{"formula": "polar orthorhombic (Pca21) Hf0.5Zr0.5O2 with Ca on 3.12% of the cation sites and compensating vacancies on 1.56% of the O sites", "case": "(111) film, ε_xx = ε_yy = -2%, single SQS cell (Zr16Hf15CaO63)", "xc": "r2SCAN+rVV10", "remark": "not checked against measurements", "mean static permittivity (at fixed strain)": 22.3, "static permittivity normal to the film (at fixed strain)": 23.8, "mean optical permittivity": 4.84, "static permittivity along the long axis a (at fixed strain)": 19.1, "static permittivity along b (at fixed strain)": 22.9, "static permittivity along the polar axis c (at fixed strain)": 24.8}
{"formula": "polar orthorhombic (Pca2_1) ZrO2, Mo on 6.25% of cation sites, compensating cation vacancies on 3.12% of cation sites", "case": "unstressed, disorder represented by a single Zr29Mo2O64 quasirandom cell", "xc": "DFT (PBEsol)", "mean static permittivity (at fixed strain)": 28.3, "static permittivity along the long axis a (at fixed strain)": 25.0, "static permittivity along b (at fixed strain)": 29.2, "static permittivity along the polar axis c (at fixed strain)": 30.8}
{"formula": "thulium-doped tetragonal ZrO2 (space group P42/nmc) with Tm on 18.8% of its cation sites and compensating vacancies on 4.69% of its O sites", "case": "unstressed, disorder represented by a single Zr26Tm6O61 quasirandom cell", "xc": "r2SCAN+rVV10", "remark": "this method missed its lab check; nearer to cubic than to tetragonal", "mean static permittivity (at fixed strain)": 32.2, "lowest principal static permittivity (at fixed strain)": 30.0, "middle principal static permittivity (at fixed strain)": 32.3, "highest principal static permittivity (at fixed strain)": 34.3}
{"formula": "rutile TiO2 with 1 Al for Ti and 1 P for Ti in 8 formula units", "case": "lowest arrangement found, stress-free, space group P1, the ideal rutile cell's axes a ≤ b, single domain at 0 K and fixed strain", "xc": "r2SCAN+rVV10 with PBEsol's Born charges and ε∞", "remark": "this method missed its lab check; the cell is polar, so this may be a frozen ferroelectric's response; undoped rutile TiO2 comes out much too soft", "mean static permittivity": 40.4, "static permittivity along a": 32.8, "static permittivity along b": 40.3, "static permittivity along c": 48.0}
{"formula": "monoclinic HfO2, space group P21/c, anion-doped with nitrogen (9.38% of anion sites) and containing 4.69% compensating oxygen vacancies", "case": "no external stress, supercell composition Hf32O55N6", "xc": "hybrid DFT (HSE06)", "mean static permittivity (at fixed strain)": 18.1, "lowest principal static permittivity (at fixed strain)": 16.1, "middle principal static permittivity (at fixed strain)": 18.4, "highest principal static permittivity (at fixed strain)": 19.6}
{"formula": "polar orthorhombic (Pca21) ZrO2 with Ca on 3.12% of the cation sites and compensating vacancies on 1.56% of the O sites", "case": "(001) film, ε_xx = ε_yy = +2%, single SQS cell (Zr31CaO63)", "xc": "r2SCAN+rVV10", "remark": "not checked against measurements", "mean static permittivity (at fixed strain)": 27.5, "static permittivity normal to the film (at fixed strain)": 29.6, "mean optical permittivity": 4.98, "static permittivity along the long axis a (at fixed strain)": 22.5, "static permittivity along b (at fixed strain)": 30.5, "static permittivity along the polar axis c (at fixed strain)": 29.6}
{"formula": "cadmium-doped tetragonal HfO2 (space group P42/nmc) with Cd on 6.25% of its cation sites and compensating vacancies on 3.12% of its O sites", "case": "unstressed, disorder represented by a single Hf30Cd2O62 quasirandom cell", "xc": "DFT (LDA)", "remark": "the same calculation in r2SCAN+rVV10 missed its lab check; the tetragonal cell is distorted, and is tetragonal only on average", "mean static permittivity (at fixed strain)": 26.5, "lowest principal static permittivity (at fixed strain)": 23.3, "middle principal static permittivity (at fixed strain)": 27.0, "highest principal static permittivity (at fixed strain)": 29.3}
{"formula": "polar Pca2₁ ZrO2 with cation-site fractions of 6.25% Y and 6.25% Nb", "case": "(001) film, ε_xx = ε_yy = -2%, single SQS cell (Zr28Y2Nb2O64)", "xc": "r2SCAN+rVV10", "remark": "not checked against measurements", "mean static permittivity (at fixed strain)": 24.3, "static permittivity normal to the film (at fixed strain)": 26.9, "mean optical permittivity": 5.11, "static permittivity along the long axis a (at fixed strain)": 20.8, "static permittivity along b (at fixed strain)": 25.1, "static permittivity along the polar axis c (at fixed strain)": 26.9}